Simulation summary

| crystal | space group | system | functional | energy relative to the unstrained cell [meV/atom] | mean in-plane stress, positive in tension [GPa] |
|---|---|---|---|---|---|
| CaBi₂O₆ | P-31m, No. 162 | (10-10) plane strained biaxially by +1%, remaining dimensions unchanged | PET-MAD-S 1.6+D3(BJ) (machine-learned potential) | 1.835 | 1.963 |